We ran r²SCAN+rVV10 on T′-Nd2CuO4 (space group I4/mmm, #139) (remark: the highest polar mode's) and found that its TO phonon at Γ is 516 cm⁻¹.
When MnGa4 (space group Im-3m) is calculated with B3LYP, the volume is 18.7 Å³ per atom.
When ZnTa2O6 (space group P42/mnm) is calculated with BLYP, the static dielectric constant is 52.2. Experiment gives ZnTa2O6 (Pbcn) a static permittivity of 37.6 (ceramic, microwave frequency).
We ran r²SCAN+D4 on rock-salt AgCl (space group Fm-3m, #225) and found that its isotropic shear modulus is 8.55 GPa, its isotropic Young's modulus is 24.3 GPa, its isotropic Poisson's ratio is 0.424, its elastic constant C11 is 76.4 GPa, its elastic constant C12 is 41.8 GPa and its elastic constant C13 is 41.8 GPa. Experimentally, it has a shear modulus of 7.1 GPa, a Young's modulus of 20 GPa, a Poisson's ratio of 0.41 (cerargyrite), a C11 of 60.1 GPa (NaCl type, single crystal, 298 K) and a C12 of 36.2 GPa (single crystal, 293 K, ultrasonic).